First-principles data

Q: What does PBEsol ΔSCF on r²SCAN+rVV10 geometries give for a Cl atom (in Cl3Si; bonded to Si; one of 3 alike) of the adsorbed product of the step O-H* + SiCl4 → O-SiCl3* + HCl on hydroxylated anatase TiO2(001), with 4.7 terminal OH per nm² (coverage 0.78 per nm²) (remark: its lab check passed, but had no case like this; the real surface's full reconstruction is left out; the product may have lower forms)?
A: The Cl 2p3/2 BE (vs. E_vac of the adsorbate-free surface, one-point calibration to experiment) is 205.54 eV.

Q: What does hybrid DFT (HSE06) give for O_i point defect near the interface of a-HfO2 on a-In2O3 (d = 3.1 Å from interface 1 into a-HfO2, bonding: 3 Hf (q = 0), 3 Hf (q = -2)) (remark: one site in one model; includes a wider rearrangement of the stack; the defect moves or rebonds away from this site; not converged with the cell's size; its depth differs with its charge; this method missed its lab check; includes rebonding)?
A: The ΔQ (0/-2) is 14.9 amu^½ Å.

Q: What does r²SCAN molecular dynamics give for one impact of a neutral 25 eV Xe atom on silicon (100) (clean p(2×2) buckled-dimer starting surface, added fluorine coverage 13.5 nm⁻²) (perpendicular incidence, aimed 0.1 Å off the highest Si atom, path 1.30 Å from F (0.8 Å above the top) and 1.50 Å from F (0.6 Å above the top), substrate at 0 K, depths from the host's highest atom, positive downward, negative above) (remark: one trajectory, not a mean)?
A: The potential energy gain after 1.3 fs is -0.03 eV, the potential energy gain after 11.6 fs is 0.10 eV, the potential energy gain after 22.4 fs is 1.19 eV, the potential energy gain after 33.8 fs is 4.85 eV, the potential energy gain after 44.3 fs is 8.97 eV and the potential energy gain after 49.6 fs is 9.90 eV.

Task: estimate the RPBE result for a lone Os ad-atom on Fe(100) (remark: the same calculation in r2SCAN+rVV10 missed its lab check on metal adatoms).
Answer: Ead, free-atom reference (negative for exothermic adsorption) -5.888 eV

Task: estimate the ωB97M-V/SMD//B3LYP-D4 with no outer waters result for aqueous [Co(CH2N5)2(OH)(H2O)]⁻ (tetrahedral, quartet, ligand bound by 2 ring N; ligand, in any protonation state: 5-aminotetrazolate).
Answer: IAO partial charge of Co 1.35 e, mean intrinsic atomic orbital charge per 5-aminotetrazolate ligand -0.85 e, IAO charge on the water ligand 0.10 e, IAO fragment charge of the hydroxido ligand -0.74 e, net atomic charge of the most positive H from IAO population analysis 0.440 e and unpaired spin population on the Co atom 2.74

Task: estimate the ωB97M-V/SMD//B3LYP-D4 result for the aqueous cleavage of the Si-Ge bond of Si(OH)3-Ge(SiH3)3 (a cluster model of SiGe) by OH⁻ (3 further explicit waters, etchant at 1 mol/L, associative path) (remark: this method missed its lab check; in ωB97M-V/SMD it lies below a neighboring minimum, so is no barrier from that side).
Answer: Gibbs free energy change ΔG on going from the separated reactants to the second TS (Si–Ge scission) at 25 °C -8.9 kJ/mol

Task: estimate the hybrid DFT (HSE06) result for the complex formed by an yttrium dopant on a hafnium site and a titanium dopant on a hafnium site in monoclinic hafnium dioxide (global-minimum configuration found for each charge state) (remark: the pair may not be bound; the supercell may bias an open shell's anisotropy; not checked against measurements).
Answer: hydrostatic strain-induced shift in formation energy for charge state q = -3 at ΔV/V = -1.5%, with EF at the valence band maximum 252 meV, hydrostatic strain-induced shift in formation energy for charge state q = -3 at ΔV/V = +1.5%, with EF at the valence band maximum -212 meV, change in defect formation energy at -2% biaxial strain in the (001) plane for charge state -3, with the Fermi level at the VBM 604 meV, change in defect formation energy at +2% biaxial strain in the (001) plane for charge state -3, with the Fermi level at the VBM -528 meV, formation energy change ΔE_form at the VBM for defect charge -3 (uniaxial stress ∥ [100], -1% strain) 193 meV and formation energy change ΔE_form at the VBM for defect charge -3 (uniaxial stress ∥ [100], +1% strain) -194 meV

Q: What does rev-vdW-DF2 on r²SCAN+rVV10 geometries give for the reaction Si-O + HCl → Si-Cl + H-O of one molecule with one Si-O bond in SiO2 (amorphous, ordinary density, from bond switching) (search over bonds of this kind, lowest result) (remark: the same calculation in r2SCAN+rVV10 missed its lab check on reaction energies; the glass is a bond-switching model)?
A: The energy of reaction from the separated gas molecule and glass, negative when energetically favored is 0.00 eV.

Q: What does BEEF-vdW on rev-vdW-DF2 geometries give for an ordered monolayer of the thiol C18H38S (R-SH → RS* + H*, R = octadecyl, H* on a surface anion) on unmodified MgO (100) surface (areal density 3.25 nm⁻², 2-molecule supercell) (remark: not checked against measurements; protons moved, so the layer isn't quite the equation's product)?
A: The energy change per molecule on reaction of the gas with the uncoated surface (negative if energy is released) is -1.43 eV.

Task: estimate the DFT (r2SCAN) result for the complex formed by a silicon monovacancy and a phosphorus dopant on a germanium site in zinc-blende GeSi (alloy with ordered site occupancy, spin-only moment 1 μ_B at charge state 0, 2 μ_B at charge state -1) (remark: the spin is unsure; such values missed their lab check).
Answer: full width at half maximum of the emission band at 0 K for electron capture at charge 0 0.08 eV and photoluminescence linewidth at 0 K for recombination of a valence-band hole with the defect in charge state -1 0.03 eV

Q: What does B3LYP-D4/C-PCM with 12 explicit outer waters give for the [Pt(C2H4NO2)(OH)(H2O)] species in an aqueous medium (square planar, singlet, ligand bound by 1 amine N and 1 carboxyl O; ligand, in any protonation state: glycinate)?
A: The Pt–N(ligand amine) distance (mean) is 2.024 Å, the avg. d(Pt–O_carboxyl) is 2.042 Å, the mean Pt–O(hydroxo) distance is 2.011 Å, the ⟨r(Pt–OH2)⟩ is 2.094 Å, the number of H-bonds donated to outer-shell waters is 4 and the number of hydrogen bonds donated to the solute by outer-shell water molecules is 4.

Task: estimate the r²SCAN on HSE06 geometries result for the complex formed by a germanium dopant on an aluminum site and a gallium dopant on an aluminum site in alpha-aluminium oxide (R-3c) (charge 0, spin 1/2, about C3 symmetry, nucleus: O with 3 Al at 1.83 to 1.96 Å and 1 Ge at 1.97 Å, 1.97 Å from the atom with the most spin, mean of 3 alike) (remark: this charge is never the stable one).
Answer: ¹⁷O NQCC 2.50 MHz and spin density integrated over the atom's Voronoi cell 0.120 electrons

Task: estimate the harmonic transition-state theory on optB88-vdW//rev-vdW-DF2 result for the F-transfer step from adsorbed CF3CO to the Rh(100) surface, CF3CO* → CF2CO* + F* (remark: the same calculation in rev-vdW-DF2 missed its lab check on barriers).
Answer: log10(kf/s⁻¹) at 200 °C 1.7, log10(kf/s⁻¹) at 300 °C 3.6, log10(kf/s⁻¹) at 400 °C 5.0 and log10 of the reverse rate coefficient in s⁻¹ per surface site at 300 °C, for unit coverages of the reacting species 2.8

Task: estimate the harmonic transition-state theory on optB88-vdW//rev-vdW-DF2 result for the reaction Ru(Cp)* → Ru(cyclo[CCHCHCHCH])* + H* on Al/Ru-terminated RuAl(110) (remark: the same calculation in rev-vdW-DF2 missed its lab check on barriers).
Answer: log10(kf/s⁻¹) at 200 °C 1.8, log10(kf/s⁻¹) at 300 °C 3.6 and log10(kf/s⁻¹) at 400 °C 4.9

Q: What does DFT (r2SCAN) give for the complex formed by a zirconium dopant on a gallium site and a beryllium dopant on a gallium site in beta-gallia (C2/m) (q = 0, 4-fold and 6-fold coordinated Ga sites, host Ga–O bond lengths 1.84–1.87 Å and 1.94–2.08 Å, respectively) (remark: such values missed their lab check, which had only other elements)?
A: The initial-state chemical shift of the gallium 2p binding energy for one atom 4.7 Å from the centre of the defect, referenced to the perfect lattice is -0.15 eV.

Q: What does DFT (r2SCAN) give for the complex formed by interstitial hydrogen and the carbon self-interstitial in cubic diamond (carbon) (charge 0, Cs symmetry, local vibrational mode: the 7th highest of 7, mostly of atoms other than the defect's H and C)?
A: The harmonic frequency is 1399 1/cm and the harmonic frequency with ¹³C substituted for ¹²C at the defect C atom is 1398 1/cm.